Simulation summary

| formula | symmetry | case | lab value | theory | Debye temperature from elastic wave velocities [K] |
|---|---|---|---|---|---|
| Nb₆Mg₃Ag | Amm2 | using the Nb₆AgHg₃ cell parameters | - | r²SCAN | 322.9 |
| RaSb2O6 | P-31m | - | - | PBEsol | 329.7 |
| Au₂Ag₆P | Immm | - | - | r²SCAN | 186.5 |
| Zr₅TiGa₂C₂ | Amm2 | - | - | r²SCAN | 485.6 |
| CdHgSe₂ | P4/mmm | using the CdHgS₂ cell parameters | - | PBEsol | 238.2 |
| Zn₃SnPb₂As₃Sb₃ | Cm | - | - | PBEsol | 191.4 |
| Sr₂PdH₄ | I4/mmm | - | - | r²SCAN | 292.1 |
| La6As3PSe2 | C2/m | - | - | PBEsol | 285.5 |
| BeZn₆Se₇ | R3m | - | - | PBEsol | 288.1 |
| TaMoC₂ | P6̄m2 | - | - | HSEsol | 637.4 |
| Hf2Cr | C2/m | - | - | PBEsol | 278.4 |
| fcc cobalt metal | - | - | Debye temperature 410 K (cubic) | LDA | 553.8 |
| Y₄SnAsS₂ | P2/m | using the Y₄SnSbS₂ cell parameters | - | r²SCAN | 329.4 |
| WNi3 | Pmmn | - | - | r²SCAN | 422.7 |
| InAlB₂N₄ | I4̄2m | - | - | r²SCAN | 854.9 |
| SrCuO₂ | P4/mmm | using the SrAgO₂ cell parameters | - | r²SCAN | 393.3 |